Computed values

PBEsol ΔSCF on r²SCAN+rVV10 geometries gives a surface Hf atom (bonded to 6 O, and to N of the adsorbate; 0.8 Å below the adsorbate-free surface's top heavy atom; one of 2 alike) beside intact adsorbed Hf(NEtMe)4 on bare monoclinic HfO2(-111) (coverage 0.76 per nm²) (remark: its lab check passed, but had no case like this; less sure for a transition metal in a compound) a Hf 4f7/2 core-level shift with respect to the substrate line of -0.24 eV.